Compound & Symmetry & System & Functional & Remark & Result & measured \\
\hline
ThS & Fm-3m & - & phonons alone in r²SCAN, at 300 K & - & electron mean free path λ (300 K) 9.8 nm & - \\
Zr4P3Te2 & R-3m & - & r²SCAN+rVV10 & - & net magnetic moment μ 0.0 μ_B/atom & - \\
beryllium azide (Be(N3)2) & P-4m2 & - & r²SCAN+rVV10 & - & volume 12 Å³ per atom & - \\
CaInBr3 & Cmcm & - & r²SCAN+rVV10 with independent particles and HSE06's gap, where absorption reaches 1 per μm & by direct transitions alone, 0.31 eV above the indirect gap & photon energy at which the absorption coefficient reaches 1 μm⁻¹ 4.06 eV & - \\
N4O9 & Amm2 & element: O & r²SCAN, initial state alone & - & mean initial-state EB(O 1s) 530.38 eV; site-to-site spread (max − min) of O 1s binding energies in the initial-state approximation 5.23 eV & - \\
ScBe2H & P-6m2 & - & r²SCAN & - & 300 K resistivity of 8-nm-wide square nanowires calculated with the r²SCAN functional 13.7 uOhm cm & - \\
Co2Rh2CuB2 & Cmmm & - & PBEsol & - & volume 10 Å³ per atom & - \\
Pd2CdIn2 & P-3m1 & - & PBEsol & - & volume 19 Å³ per atom & - \\
TbPd2P2 & I4/mmm & - & PBEsol, at 300 K with vibrations & - & atomic volume at room temperature with phonon contributions (PBEsol) 16.28 Å³ per atom & - \\
KAgO & Cmme & - & r²SCAN+rVV10 & - & net magnetic moment μ 0.0 μ_B/atom & - \\
ThMn12-type titanium beryllide & - & - & r²SCAN & - & net magnetic moment μ 0.0 μ_B/atom & - \\
PaMnB2 & Pnma & - & r²SCAN & - & volume 12 Å³ per atom & - \\
Fe3GaN & R-3m & - & r²SCAN, from the Fermi surface & - & direction-averaged plasma frequency 1.41 eV & - \\
Cd3Se2Br2 & P-4m2 & - & r²SCAN+D4 & - & formation energy -0.8 eV per atom & - \\
LaBiSb2O8 & C2 & - & r²SCAN & - & computed energy band gap 3.3 eV & - \\
orthorhombic Ag3Sn & - & - & r²SCAN, quasi-harmonic to first order & - & mean linear thermal expansion coefficient at room temperature from r2SCAN 23.9 10⁻⁶/K; r2SCAN-calculated mean Grüneisen constant at room temperature 2.85; r2SCAN thermal pressure coefficient at room temperature 6.19 MPa/K & linear thermal expansion coefficient = 22.2 10⁻⁶/K (289 to 509 K) \\
Ge2As2Se5 & P-3m1 & gap: HSE06, wavelength: 589, thickness: 500 & an independent-particle absorption spectrum with spin-orbit coupling (r²SCAN, with HSE06's shift) & - & computed absorption onset offset E_onset − Eg including SOC 0.02 eV; index of refraction at λ = 589 nm with spin–orbit interaction 5.34; SOC-included refractive-index anisotropy Δn at 589 nm 1.452 & - \\
barium squarate (BaC4O4) & I4/mcm & - & r²SCAN+rVV10 & - & lowest optical phonon frequency 77 cm^-1; highest zone-centre phonon wavenumber with the longitudinal-optical (LO) correction 1823 cm^-1; total hyperbolic bandwidth 208 cm^-1; ω_min of the polar optical modes 118 cm^-1 & - \\
K4OBr2 & C2/m & - & r²SCAN+rVV10 & - & volumetric mass density 2.64 g cm⁻³; crystal binding energy relative to isolated atoms 2.96 eV per atom & - \\
strontium iodate (Sr(IO3)2) & Fdd2 & - & G0W0 with spin-orbit coupling & - & computed energy band gap 6.3 eV & - \\
Li3SbS3 & R3m & - & r²SCAN & - & formation energy -1.1 eV per atom & - \\
Ba3P6O6N8 & P-3 & - & HSE06, of the electrons alone, at long wavelengths & - & refractive index anisotropy (Δn) 0.055; refractive index 1.856 & - \\
Ra2LaTaO6 & R-3 & - & HSE06 & - & formation energy -3.1 eV per atom & - \\
ordered Cs0.5Na0.5AcO2 & P63/mmc & - & r²SCAN, of the electrons alone, at long wavelengths & - & refractive index 1.903; refractive index anisotropy (Δn) 0.126 & - \\
Rb2Hg2PdBr8 & C2/m & - & r²SCAN+rVV10 & - & formation energy -1.0 eV per atom & - \\
SrTiGeO5 & P21/c & - & r²SCAN & - & formation energy -2.9 eV per atom & - \\
LuZrGe & P4/nmm & - & linear response in PBEsol & - & electron-phonon coupling strength 0.44 & - \\
K2Na7Lu3Si6O21 & P63/m & - & a learned potential, at 300 K with vibrations, on a structure that the potential relaxed and DFT didn't & - & MLIP atomic volume at room temperature with phonon contributions 13.78 Å³ per atom & - \\
SrTaN2 & P63/mmc & - & r²SCAN & - & volumetric mass density 9.39 g cm⁻³; crystal binding energy relative to isolated atoms 5.94 eV per atom; DOS at EF 0.298 per eV per atom & - \\
Rb3TaO4 & Pmmn & - & r²SCAN & - & electronic part of the relative permittivity (εel) 2.57; lowest optical phonon frequency at Γ -49 cm^-1; highest zone-centre phonon wavenumber with the longitudinal-optical (LO) correction 849 cm^-1 & - \\
LiSrAlH6 & F-43m & - & r²SCAN, of the electrons alone, at long wavelengths & - & refractive index 1.894; refractive index anisotropy (Δn) 0.000 & - \\
KF5 & I4/mmm & - & vdW-DF3-opt2 & - & formation energy -1.1 eV per atom & - \\